First-principles data

formula, space group, case, method, electron affinity (EA) [eV]
ZnCdS₂, "P6₃mc, hexagonal", "(10-10)-oriented surface, slab thickness = 6.9 Å", PW91, 4.44